First-principles data

Task: estimate the PET-OMAD-S (machine-learned potential) result for sodium tetrasulfide (No. 194) (remark: doubtful: it includes the strain energy of another functional's geometry).
Answer: ΔE (vs. I-42d phase) 759.6 meV/atom

Q: What does WC give for ZnSnAs2 (R3m) (remark: doubtful: it includes the strain energy of another functional's geometry)?
A: The ΔE (vs. I-42d phase) is 32.45 meV/atom.

Q: What does non-SCC DFTB (tight binding) give for silica (No. 141)?
A: The ΔE (vs. I-42d phase) is 311.8 meV/atom.

Q: What does r2SCAN meta-GGA give for zinc germanium arsenide (No. 160) (remark: doubtful: it includes the strain energy of another functional's geometry)?
A: The ΔE (vs. I-42d phase) is 71.66 meV/atom.

Q: What does PBE+U give for chalcopyrite CuGaS2 (I-42d) (started as Cc)?
A: The ΔE (vs. I-42d phase) is 0.000 meV/atom.

Q: What does LDA (VWN) give for silicon disulfide (No. 137) (remark: doubtful: it includes the strain energy of another functional's geometry)?
A: The ΔE (vs. I-42d phase) is 43.91 meV/atom.